HISS gives Nb2Mo5 (C2/m) an average DOS within approximately ±0.2 eV of the Fermi level of 0.385 states/eV per atom.
PBEsol gives SrCaPb2Se4 (Imma) (remark: doubtful) an electron effective mass m* of 0.25 mₑ.
HSE06 predicts that WCo7 (Fm-3m) has a calculated band gap of 0.00 eV.
HISS+SOC predicts that MgTaRh2 (P4/mmm) has a calculated band gap of 0.00 eV.